Simulation summary

We ran DFT-HSE06 on Mo in an interstitial position (Mo_i) in alpha-alumina (charge +1, spin 1/2, about Ci symmetry, nucleus: O with 4 Al at 1.87 to 2.11 Å and 1 Mo at 2.14 Å, 2.14 Å from the atom with the most spin, mean of 2 alike) and found that its isotropic ¹⁷O hyperfine coupling a is -0.11 MHz, its axial ¹⁷O hyperfine coupling b (A∥ = a + 2b) is -2.53 MHz, its quadrupole coupling eQVzz/h of ¹⁷O is 1.72 MHz, its field-gradient asymmetry η is 0.52, its net spin on the atom (in its Voronoi cell) is 0.019 electrons and its net p spin on the atom (in its PAW sphere) is 0.006 electrons.

When the Sn–Ti complex (Sn_Hf–Ti_Hf) in monoclinic hafnium oxide (space group P21/c, no. 14) (charge +1, spin 1/2, about C1 symmetry, nucleus: O with 1 Sn at 2.03 Å and 2 Hf at 2.07 to 2.18 Å, 2.8 Å from the atom with the most spin) is calculated with r2SCAN on HSE06 geometries (remark: in a test radical the isotropic part was over 25% off the all-electron value), the isotropic ¹⁷O hyperfine coupling a is -5.71 MHz and the axial ¹⁷O hyperfine coupling b (A∥ = a + 2b) is -6.95 MHz.

We ran DD-PBE0 on HSE06 geometries on Al on Zr's site next to C on O's site in monoclinic ZrO2 (space group P21/c) (charge 0, spin 1/2, on the O site with 3 Zr at a mean 2.09 Å, about C1 symmetry, nucleus: O with 3 Zr at 2.03 to 2.17 Å, 2.98 Å from the atom with the most spin) (remark: this charge is never the stable one) and found that its isotropic ¹⁷O hyperfine coupling a is -7.08 MHz, its axial ¹⁷O hyperfine coupling b (A∥ = a + 2b) is -2.54 MHz, its quadrupole coupling eQVzz/h of ¹⁷O is 0.66 MHz and its net spin on the atom (in its Voronoi cell) is 0.020 electrons.

We ran DD-PBE0 on HSE06 geometries on the Al–Ga complex (Al_Hf–Ga_Hf) in HZO (HfZrO4) (space group Pc, no. 7) (polar orthorhombic phase, Hf and Zr in alternate (001) planes, charge -1, spin 1/2, about C1 symmetry, nucleus: O with 1 Ga at 1.90 Å, 1 Zr at 2.16 Å and 1 Hf at 2.22 Å, 2.91 Å from the atom with the most spin) (remark: this charge is never the stable one) and found that its isotropic ¹⁷O hyperfine coupling a is -4.53 MHz, its axial ¹⁷O hyperfine coupling b (A∥ = a + 2b) is -4.38 MHz, its quadrupole coupling eQVzz/h of ¹⁷O is -4.04 MHz and its net spin on the atom (in its Voronoi cell) is 0.024 electrons.